| formula | space group | theory | hole mass (harmonic mean over directions) [m_e] | shear modulus (Hill average) [GPa] | Young's modulus (Hill average) [GPa] | highest zone-centre vibration of the computed cell [cm⁻¹] | energy of mixing from GaAlS3 and GaAlTe3 in the Cmc21 structure [meV/atom] | Poisson's ratio (Hill average) |
|---|---|---|---|---|---|---|---|---|
| Ga2Al2Te3S3 | Cm, #8 | HSE06+D3(BJ) | 0.475 | 26.42 | 65.81 | 402.6 | 47.90 | 0.246 |